Simulation summary

platinum ditelluride (PtTe2) (P-3m1, trigonal) by rVV10 => density of states within about 0.4 eV of the Fermi level 0.432 states/eV per atom
Sr2TiNbO6 (P4/mmm, tetragonal), Co_Ti center, 1 in 4 by r²SCAN => density of states within about 0.4 eV of the Fermi level 0.148 states/eV per atom, spin polarisation near the Fermi level -29.19 %, net spin moment of the cell 2.155 μB, largest spin moment on one atom 2.380 μB
Hf3TiN4 (Pm-3m, cubic) by rev-vdW-DF2 => density of states within about 0.4 eV of the Fermi level 0.364 states/eV per atom
LaRuSi (P4/nmm, tetragonal) by GGA-PBE => density of states within about 0.4 eV of the Fermi level 0.657 states/eV per atom